Calculations on calcium-vacancy-assisted migration of calcium-site indium in fluorite-type calcium fluoride (singly negative) with HSE06 (remark: this method missed its lab check) yield a 3D migration barrier of 2.29 eV.